DFT results

| Crystal | Space group | Method | Result |
|---|---|---|---|
| ZrTaO3F3 | Pnma | r²SCAN | net spin moment 0.00 Bohr magnetons per atom |
| Rb2CaMgH6 | P4/mmm | r²SCAN | ΔHf -0.41 eV per atom |